[DFT (r2SCAN)] SiO2 (silicon(IV) oxide) (Pm-3m), (110) facet: surface energy = 0.81 J/m2; vs measured: SiO2 (amorphous): mean surface energy = 0.27 J/m² (surface enthalpy)
[DFT (r2SCAN)] intermetallic ScTi2Co3 (P4/mmm), (213) facet: surface energy = 2.42 J/m2
[DFT (r2SCAN)] Ca3InO (Pm-3m), (210) surface: surface energy = 0.91 J/m2
[r2SCAN+rVV10] yttrium tantalum nitride Y4TaN5 (I4), (130) facet (remark: perhaps lowered by a distortion): surface energy = 1.42 J/m2
[r2SCAN+rVV10] Zn2InPN4 (Pmn2_1), (110) facet: surface energy = 1.67 J/m2
[DFT (r2SCAN)] palladium sulfide Pd3S (Cmcm), (111) facet: surface energy = 1.15 J/m2
[r2SCAN+rVV10] SO2 (sulfurous anhydride) (Aea2), (010) facet: surface energy = 0.17 J/m2
[DFT (r2SCAN)] chalcopyrite cadmium silicon diarsenide, (103) facet: surface energy = 0.75 J/m2
[DFT (r2SCAN)] olivine-type NaSmGeO4, (101) facet: surface energy = 1.01 J/m2
[DFT (r2SCAN)] Nb5Si3 (pentaniobium trisilicide) (I4/mcm), (100) facet: surface energy = 2.66 J/m2
[r2SCAN+rVV10] Ga2GeSe (I-42d), (112) facet: surface energy = 0.88 J/m2
[DFT (PBEsol)] orthorhombic perovskite strontium metaplumbate, (121) facet: surface energy = 0.92 J/m2
[DFT (r2SCAN)] zirconium ruthenium silicide ZrRuSi (P-62m), (10-11) facet: surface energy = 2.39 J/m2
[DFT (r2SCAN)] calcite-type indium(III) borate (R-3c), (10-14) facet: surface energy = 0.92 J/m2
[DFT (r2SCAN)] calcium palladium antimonide CaPd4Sb2 (P4_2/mnm), (101) facet: surface energy = 1.04 J/m2
[r2SCAN+rVV10] MgIn2GeN4 (Pc), (210) surface: surface energy = 1.83 J/m2